{"compound": "β-Si3N4", "space_group": "P63/m", "system": "interstitial H, charge +1, C3 symmetry", "method": "PBEsol at r2SCAN's lattice", "length of the defect's H-N bond [angstrom]": 1.113, "d(H···N) from the defect H to the closest acceptor it faces [angstrom]": 1.569}
{"compound": "aluminum nitride", "system": "v_Al–H_i center, charge 0, Cs symmetry", "method": "DFT-r2SCAN", "remark": "the ground state's spin is unsure", "length of the defect's H-N bond [angstrom]": 1.026, "d(H···N) from the defect H to the closest acceptor it faces [angstrom]": 2.507, "net spin magnetic moment [μB]": 2}
{"compound": "gallium nitride", "system": "As_N–H_i center, charge +1, Cs symmetry", "method": "HSE06 at r2SCAN's lattice", "defect bond length d_H-N from a single-k-point calculation in the 72-site supercell [angstrom]": 1.029}